Computed values

Formula, System, Method, Remark, Result
G-phase Al12Mn(001) slab, film thickness 11.1 Å, WC, -, vacuum work function 4.01 eV
Na3As-type lithium phosphide, "Si-on-P substitution, biaxial ε∥ = +2% on (0001), doping level 1/18", DFT (LDA), doubtful: it includes the strain energy of another functional's geometry, energy of substitution 2.62 eV